First-principles data

compound & system & theory & result \\
\hline
aqueous [In(C10H12N2O8)(H2O)2]⁻ & dodecahedral, singlet, ligand bound by 2 amine N and 4 carboxyl O; ligand, in any protonation state: ethylenediaminetetraacetate & ωB97M-V/SMD//B3LYP-D4 with no outer waters & smallest Wiberg bond index for carboxy O atoms bound to In 0.32; max WBI(In–O_carboxyl) 0.35; In–N(amino) WBI 0.22; Wiberg bond index (WBI) of the In–water bond 0.19 \\
[In(C$_{4}$H$_{4}$O$_{6}$)(OH)(H$_{2}$O)$_{2}$](aq) & distorted octahedral, singlet, ligand bound by 1 alcohol OH and 2 carboxyl O, protonated at alcohol O and coordinated alcohol O; ligand, in any protonation state: L-tartrate & ωB97M-V/SMD//B3LYP-D4 with no outer waters & smallest Wiberg bond index for carboxy O atoms bound to In 0.35; max WBI(In–O_carboxyl) 0.36; Wiberg bond order from In to the ligand's alcohol OH 0.24; WBI(In–OH) 0.61; smallest WBI between In and a coordinated water molecule 0.27; largest In–water Wiberg bond order 0.28 \\